Calculated properties

TASK on r2SCAN+rVV10 geometries predicts that the short-circuited Mo(110)/Pca2_1-Hf₀.₅Zr₀.₅O₂(001)/Mo(110) heterostructure (8 cation planes thick, ordered alloy, bcc Mo strained to fit the film, abrupt single-domain model, polarization counted from cubic fluorite, with Nb in place of all the outermost cations and 1/2 O added for each outermost cation at its top interface, polarized toward the top interface) (remark: the same calculation in HSE06 missed its lab check) has an electron barrier Φ_e at the interface with negative bound polarization charge of 1.99 eV, a conduction-band offset from the electrode Fermi level (P toward the interface) of 2.01 eV, a hole barrier Φ_h at the interface with negative bound polarization charge of 3.34 eV and a p-type SBH (polarization into the interface) of 3.32 eV.